Calculated properties

Q: What does RPBE//r2SCAN+rVV10 give for the removal of one surface atom as AuF(g) on gold (111) surface, bare before adsorption, with 10.3 × 10¹⁴ F atoms/cm² adsorbed (periodic surface cell, 0.87 nm² in area) (remark: not checked against measurements; a rebuilt layer, which a real surface needn't reach; an upper bound)?
A: The removal energy (at the easiest site found, with any ligands taken from the surface) is 1.74 eV.

Q: What does DD-PBE0 on HSE06 geometries give for B on C's site next to Be on Si's site in 4H-SiC [P63mc] (4H polytype, charge -2, spin 1/2, on the hexagonal site of Si and the quasi-cubic site of C, about Cs symmetry, nucleus: C with 4 Si at 1.88 to 1.91 Å, 3.08 Å from the atom with the most spin)?
A: The isotropic ¹³C hyperfine coupling a is 14.8 MHz, the axial ¹³C hyperfine coupling b (A∥ = a + 2b) is 2.86 MHz and the net spin on the atom (in its Voronoi cell) is 0.028 electrons.

Task: estimate the r²SCAN result for a Ga atom (bonded to 4 O; 2.73 Å from the defect) at interstitial H (charge -1; as a hydroxyl; nearest metals Ga at 2.3 Å, In at 2.6 Å, In at 2.7 Å, Ga at 2.7 Å and Ga at 2.7 Å) in amorphous oxide of In and Ga in the atomic ratio 1:1 (remark: not checked against measurements; a learned potential made the glass; metals trap two of the electrons, and in HSE06 such forms are almost never as stable as charge +1; includes a lasting rearrangement of the glass; without the cell's charged background, about 0.2 eV higher per unit of positive charge; with the core hole its sign may differ).
Answer: initial-state Ga 1s binding-energy shift (relative to its element's mean in the defect-free film) 0.01 eV and initial-state Ga 1s binding-energy shift (relative to the same atom without the defect) 0.17 eV

Q: What does r²SCAN give for the fluorine-cadmium pair (F<sub>i</sub>–Cd<sub>Ga</sub>) in wurtzite GaN [#186] (charge -1, C1 but nearly Cs symmetry, local vibrational mode: the 8th highest of 8, in a phonon gap)?
A: The share of the mode's kinetic energy (on the defect's F) is 0.65, the share of the mode's kinetic energy (on an N 2.27 Å from the defect's F) is 0.07, the share of the mode's kinetic energy (on an N 2.42 Å from the defect's F) is 0.04, the share of the mode's kinetic energy (on a Ga 2.05 Å from the defect's F) is 0.03, the share of the mode's kinetic energy (on an N 2.33 Å from the defect's F) is 0.02 and the angle of the motion from the c axis (for the defect's F) is 74 degrees.

Task: estimate the PBE0-D3(BJ)//ωB97X-D3(BJ) result for the gas-phase protolysis In(CH3O)2(CH3) + CH3OH → In(CH3O)3 + CH4.
Answer: reaction enthalpy at 298 K -18.3 kJ/mol

Q: What does optB88-vdW//rev-vdW-DF2 give for the reaction of 4 TiF4(g) with 6 SiH2I2(g) to give TiSi2(s), 3 TiI4(g), 4 SiF4(g) and 6 H2(g) (remark: this method missed its lab check, putting depositions too far uphill)?
A: The electronic reaction energy is -5.23 eV, the reaction free energy with each gas at 1 bar (200 °C) is -5.87 eV, the reaction free energy with each gas at 1 bar (300 °C) is -5.98 eV and the reaction free energy with each gas at 1 bar (400 °C) is -6.12 eV.

Task: estimate the transition-state theory with Eckart tunneling on r2SCAN-D4//ωB97X-D3(BJ) result for NbF<sub>5</sub> + PH<sub>3</sub> → Nb(PH<sub>2</sub>)F<sub>4</sub> + HF (gas-phase protonolysis) (remark: the same calculation in ωB97M-V missed its lab check on rates).
Answer: log10 of the rate constant in cm³ molecule⁻¹ s⁻¹ (100 °C, high-pressure limit) -28.8, log10 of the rate constant in cm³ molecule⁻¹ s⁻¹ (200 °C, high-pressure limit) -25.5, log10 of the rate constant in cm³ molecule⁻¹ s⁻¹ (300 °C, high-pressure limit) -23.3 and log10 of the rate constant in cm³ molecule⁻¹ s⁻¹ (400 °C, high-pressure limit) -21.7

Task: estimate the rev-vdW-DF2 result for an ordered monolayer of the alcohol C12H26O (R-OH → RO* + ½ H2, R = dodecyl) on pristine (110) face of RuAl (Γ = 5.32 molecules nm⁻², 2/cell) (remark: not checked against measurements; r2SCAN+rVV10's magnetism here may be an artefact).
Answer: reaction energy per molecule (from the uncoated surface and the gas, negative if favourable) -1.89 eV, reaction energy per area (from the uncoated surface and the gas, negative if favourable) -10.0 eV/nm² and work function of the uncoated surface 4.94 eV

Task: estimate the ωB97M-V/SMD//B3LYP-D4 result for the hydrolytic cleavage in water of the silicon–fluorine bond on a halogen-etched silicon surface modeled as a Si(SiH<sub>3</sub>)<sub>3</sub>–F cluster (1 further explicit water, in pure water, an alternative to the lowest path found, associative path) (remark: this method missed its lab check).
Answer: Gibbs energy barrier at 25 °C (largest rise from the reactants or any minimum reached first) 111.4 kJ/mol

Q: What does PBEsol give for the band of the Ga-C stretch of CH3 bonded to Ga (one mode per cell) at the reacting site after the step AlMe2* → AlMe* + Me* (earlier: AlMe3 monomer dissociates at its bond to Me) on bare amorphous InGaZnO4 (1.2 nm² cell) (remark: not checked against measurements; one small patch, and a learned potential made the glass; the product may have lower forms; rough, from few k-points)?
A: The infrared intensity (per cell, summed over both in-plane directions) is 50 km/mol.

Q: What does ωB97M-V/SMD//B3LYP-D4 give for Zn-O bond cleavage in Zn(OH)(H<sub>2</sub>O)<sub>2</sub>-OSn(OH)<sub>3</sub> (a cluster model for In, Ga, Zn or Sn oxides such as IGZO or ITO) by aqueous HCl (with 3 extra waters treated explicitly, 1 mol L⁻¹ preassembled etchant, metal first coordinates the incoming group) (remark: this method missed its lab check; includes the metal's uptake of water; the metal may hold too few waters; forms with a further bridge, which can be much lower, were left out)?
A: The Gibbs energy of the reactant complex relative to the separated reactants (25 °C) is -142.0 kJ/mol, the Gibbs energy of the first transition state relative to the separated reactants (Zn-Cl forms, 25 °C) is -133.5 kJ/mol, the Gibbs energy of the intermediate relative to the separated reactants (with the bond whole and a new group other than water on the metal, 25 °C) is -162.7 kJ/mol, the Gibbs energy of the second transition state relative to the separated reactants (Zn-O breaks, 25 °C) is -132.6 kJ/mol and the Gibbs energy of the product complex relative to the separated reactants (25 °C) is -155.9 kJ/mol.

Task: estimate the r²SCAN result for an O atom (bonded to 3 Ga; 3.07 Å from the defect) at interstitial H (charge -1; as H on metal; nearest metals Ga at 1.5 Å, Ga at 2.6 Å, Ga at 3.4 Å, Ga at 3.4 Å and Ga at 3.5 Å) in non-crystalline Ga<sub>2</sub>O<sub>3</sub> (remark: not checked against measurements; a learned potential made the glass; usually not the lowest form at this charge; without the cell's charged background, about 0.2 eV higher per unit of positive charge; with the core hole its sign may differ).
Answer: initial-state O 1s binding-energy shift (relative to its element's mean in the defect-free film) 0.32 eV and initial-state O 1s binding-energy shift (relative to the same atom without the defect) 0.02 eV

Q: What does harmonic transition-state theory on optB88-vdW//rev-vdW-DF2 give for the reaction Mo((CH3)3CN)2Cl2* → Mo((CH3)3CN)2Cl* + Cl* on Mo(110) precovered with 14.3 Al per nm² (1.75 nm² cell) (remark: the same calculation in rev-vdW-DF2 missed its lab check on clean surfaces' barriers; may be too fast, as any rise to the separated fragments isn't counted)?
A: The log10 of the reaction probability per collision from the gas (300 °C) is 0.0.

Task: estimate the optB86b-vdW on r2SCAN geometries result for substitutional potassium on the aluminum site (K<sub>Al</sub>) in Al<sub>3</sub>Ni<sub>2</sub> [#164] (lowest-energy inequivalent site, rich limits bounded by the elemental phases or spontaneous vacancy formation, competing compounds not considered) (remark: not checked against measurements).
Answer: solution energy (Ni-rich, K from bulk K) 3.89 eV and solution energy (Al-rich, K from bulk K) 4.92 eV

Q: What does r2SCAN+rVV10 give for the band of the O-H stretch of hydrogen-bonded OH bonded to Si (one mode per cell) at the reacting site after the step O-Hf(OMe)3* → O-HfH(OMe)2* + H2C=O (earlier: Hf(OMe)4 monomer binds at O-H and loses OMe as MeOH) on hydroxylated α-cristobalite SiO<sub>2</sub>(101) (single silanols, 4.9 OH/nm²) (computational cell 1.6 nm² in area) (remark: such values missed their lab check in r2SCAN+rVV10; the product may have lower forms; rough for a hydrogen-bonded group)?
A: The anharmonic wavenumber (Morse estimate) is 2977 cm-1.

Task: estimate the r2SCAN on HSE06 geometries result for substitutional lithium on the gallium site (Li<sub>Ga</sub>) in 3C-GaP (charge -1, spin 1/2, about C3v symmetry, nucleus: Ga with 4 P at 2.31 to 2.38 Å, 4.6 Å from the atom with the most spin, mean of 6 alike) (remark: the isotropic part lacks core polarization; in a test radical the isotropic part was over 25% off the all-electron value).
Answer: isotropic ⁶⁹Ga hyperfine coupling a -7.99 MHz and axial ⁶⁹Ga hyperfine coupling b (A∥ = a + 2b) -0.26 MHz

Task: estimate the rev-vdW-DF2 result for an isolated W adatom on H-terminated Si(100)-(2×1) (one H per dimer atom) (remark: the same calculation in r2SCAN+rVV10 missed its lab check on metal adatoms; the adatom is metastable, as it's lower once it enters or rearranges the surface; it lies within the top layers, so is no ordinary adatom; it has partly or wholly broken a bond of the surface).
Answer: adsorption energy from the free atom (negative if bound) -4.340 eV

Q: What does rev-vdW-DF2//r2SCAN+rVV10 give for the reaction O-H* + O-Zr(NEtMe)3* → (O)2Zr(NEtMe)2* + HNEtMe (later ligand exchange; following O-H* + Zr(NEtMe)4 → O-Zr(NEtMe)3* + HNEtMe; the grafted Zr is bonded to one O and one OH of the surface) on hydroxylated hexagonal La<sub>2</sub>O<sub>3</sub>(0001) surface with 10.0 OH/nm² (slab model with a 1.20 nm² lateral cell) (remark: not checked against measurements)?
A: The reaction energy (to the separated products) is 0.20 eV, the reaction energy (to the separated products, at the best site found) is 0.11 eV, the reaction energy (to the adsorbed products, before desorption) is -0.48 eV and the desorption energy of the gaseous product is 0.68 eV.

Task: estimate the r2SCAN+rVV10 result for the short-circuited Mo(110)/Pca2_1-Hf<sub>0.5</sub>Zr<sub>0.5</sub>O<sub>2</sub>(001)/Mo(110) heterostructure (N = 8 cation planes, ordered solid solution, bcc Mo coherently strained to the film, abrupt single-domain slab, polarization measured from cubic Fm-3m fluorite, P along bottom→top, one H atom inserted between cation planes 3 and 4 from the bottom, one H per 79 Å² in-plane, neutral cell, planes indexed from the interface the polarization points away from) (remark: not checked against measurements).
Answer: mean cation Bader charge in cation plane 1 2.43 e, mean cation Bader charge in cation plane 2 2.67 e, mean cation Bader charge in cation plane 3 2.67 e, mean cation Bader charge in cation plane 4 2.67 e, mean cation Bader charge in cation plane 5 2.67 e and mean cation Bader charge in cation plane 6 2.67 e

Q: What does r2SCAN with HSE06 band edges + a polaron self-interaction correction give for Er on Hf's site in HfZrO4 [P21] (an ordered alloy) (remark: a charge may not be stable; this method missed its lab check on levels)?
A: The zero phonon line (electron capture at charge 0) is 4.89 eV, the relaxation energy (electron capture at charge 0) is 1.12 eV, the mean phonon energy (electron capture at charge 0) is 52 meV, the lower bound on the Huang Rhys factor (electron capture at charge 0) is 21.6, the classical barrier to nonradiative capture (electron capture at charge 0) is 3.17 eV and the emission width at 300 K (electron capture at charge 0) is 0.65 eV.

Q: What does LAK on r2SCAN geometries give for an O atom (bonded to 2 In and 2 Zn; 3.38 Å from the defect) at an O vacancy with one H 3.4 Å away (charge -1; as H on metal; the missing O was bonded to 1 In, 1 Ga and 2 Zn; the metals nearest to the vacant site are In at 1.4 Å, In at 2.1 Å, In at 2.1 Å, Zn at 3.0 Å and Ga at 3.4 Å) in amorphous phase of In-Ga-Zn-O with 4:2:3 cation stoichiometry (remark: such values missed their lab check; a learned potential made the glass; metals trap two of the electrons, and in HSE06 such forms are almost never as stable as charge +1)?
A: The quadrupole coupling C_Q of ¹⁷O is -1.78 MHz.

Task: estimate the r2SCAN+rVV10//rev-vdW-DF2 result for the reaction Cu(P(CH3)3)(acac)* → Cu(CH3C(O)CHC(CH2)O)(P(CH3)3)* + H* on Al-terminated θ-CuAl2(001) precovered with 21.9 Cu per nm² (1.83 nm² cell, acac: acetylacetonate) (remark: the same calculation in rev-vdW-DF2 missed its lab check on clean surfaces' barriers; the surface itself rearranges; a bond is so stretched that an adsorbate may be little more than its pieces; the layer rearranges into a lower form than its reference; an adsorbed state may be short-lived; it may split as it lands; counts from the reactant's rearranged layer; the top may be too high, as its layer is in a higher form than the reactant's; the layer is metastable).
Answer: activation barrier from the adsorbed reactant 1.07 eV

Task: estimate the r2SCAN+rVV10 result for a single W adatom on the Cu(111) surface alloy with 25 at.% Ag in the outermost layer (remark: this method missed its lab check on metal adatoms; the added element's arrangement is assumed).
Answer: adsorption energy from the free atom (negative if bound) -3.395 eV

Q: What does optB88-vdW//rev-vdW-DF2 give for the reaction Pt(acac)2(g) + 6 O2(g) → Pt(s) + 6 CO2(g) + 4 CO(g) + 7 H2(g) (acac: acetylacetonate) (remark: this method missed its lab check, putting depositions too far uphill)?
A: The electronic reaction energy is -18.77 eV, the reaction free energy with each gas at 1 bar (200 °C) is -26.53 eV, the reaction free energy with each gas at 1 bar (300 °C) is -27.84 eV and the reaction free energy with each gas at 1 bar (400 °C) is -29.16 eV.

Task: estimate the r2SCAN+rVV10 result for a Ge dangling bond backed by two Si and one Ge near the interface of SiO<sub>2</sub> on relaxed Si<sub>0.5</sub>Ge<sub>0.5</sub>(001) (0.9 Å into the Si0.5Ge0.5 from interface 1, total charge 0, reaction: Ge• + HCl → Ge-Cl + H) (remark: one path at one site in one model; an end point may not be fully relaxed; not checked against measurements).
Answer: reaction energy from separated reactants to separated products 0.86 eV

Task: estimate the r²SCAN result for an O atom (bonded to 2 In and 1 Ga; 3.54 Å from the defect) at an O vacancy holding one H (charge +1; as H on metal; the missing O was bonded to 1 In, 2 Ga and 1 Zn; nearest metals Ga at 1.9 Å, In at 2.4 Å, Zn at 2.5 Å, Ga at 2.6 Å and Ga at 3.5 Å) in amorphous phase of In-Ga-Zn-O with 3:2:1 cation stoichiometry (remark: not checked against measurements; a learned potential made the glass; without the cell's charged background, about 0.2 eV higher per unit of positive charge; with the core hole its sign may differ).
Answer: initial-state O 1s binding-energy shift (relative to its element's mean in the defect-free film) -0.64 eV and initial-state O 1s binding-energy shift (relative to the same atom without the defect) 0.00 eV

Q: What does DD-PBE0 on HSE06 geometries give for the silicon-silicon pair (Si<sub>Al</sub>–Si<sub>Al</sub>) in α-Al<sub>2</sub>O<sub>3</sub> [#167] (q = -1, S = 1/2, approximately C3 symmetry) (remark: this charge is never the stable one)?
A: The net spin on all the Al atoms is 0.06 electrons, the net spin on all the O atoms is 0.42 electrons and the net spin on all the Si atoms is 0.52 electrons.

Task: estimate the r²SCAN result for phosphorus-doped CdTe (F-43m) with a dopant concentration of 2.3×10²⁰ atoms/cm³ (1.56% of the tellurium replaced) (regular array of uncharged dopant atoms, r2SCAN+rVV10-optimized cell of the undoped host, spin-orbit effects omitted) (remark: the same calculation in HSE06 missed its lab check).
Answer: rise of the absorption edge 0.135 eV, optical effective mass of the holes 0.622 m_e and unscreened plasma energy 0.708 eV

Q: What does PBEsol on r2SCAN geometries give for an added Nb atom in a-SiCN:H (H content 39 at.%) (mean over the most stable site of each cell) (remark: not checked against measurements; the glass is a bond-switching model; inside a band)?
A: The transition level above valence band (+3/+2) is -0.71 eV.

Task: estimate the HSE06 result for Ca on La's site next to Ca on La's site in rhombohedral LaAlO3 [R-3c] (in its lowest form at each charge) (remark: rough, as the host's stress is far from linear; not checked against measurements).
Answer: relaxation volume (charge -1, Fermi level at the valence band top) -3.6 Å³ and relaxation volume (charge -1, Fermi level at the conduction band bottom) -2.2 Å³

Task: estimate the rev-vdW-DF2 result for an ordered monolayer of the thiol C6H6S (R-SH → RS* + ½ H2, R = phenyl) on unmodified iridium (111) (Γ = 3.93 molecules nm⁻², 2/cell) (remark: not checked against measurements).
Answer: work function of the uncoated surface 5.80 eV

Task: estimate the G0W0@ωB97X-D3(BJ)//ωB97X-D3(BJ) result for gaseous SiO(OH) (name: hydroxooxosilicon) (remark: not checked against measurements).
Answer: binding energy of occupied level 7 (counted from the highest, with levels of like energy grouped) 15.6 eV, binding energy of occupied level 8 (counted from the highest, with levels of like energy grouped) 19.6 eV, binding energy of occupied level 9 (counted from the highest, with levels of like energy grouped) 20.0 eV, binding energy of occupied level 10 (counted from the highest, with levels of like energy grouped) 28.5 eV, binding energy of occupied level 11 (counted from the highest, with levels of like energy grouped) 29.2 eV and binding energy of occupied level 12 (counted from the highest, with levels of like energy grouped) 32.9 eV